Simulation summary

Task: estimate the MACE-MPA-0 (machine-learned potential) result for Ba₂LuO₃Cl in P4/nmm.
Answer: isotropic shear modulus μ (Hill approximation) 31.17 GPa, VRH Young's modulus 79.81 GPa, elastic stiffness c11 115.0 GPa, elastic stiffness c12 59.83 GPa, elastic stiffness c13 35.14 GPa and elastic stiffness c33 76.32 GPa

Q: What does PBEsol give for Mg2InPN4 in Pmn21?
A: The isotropic shear modulus μ (Hill approximation) is 77.28 GPa, the VRH Young's modulus is 198.1 GPa, the Hill-averaged Poisson ratio is 0.281, the polycrystalline longitudinal sound velocity is 7.632 km/s and the vt (polycrystal) is 4.210 km/s.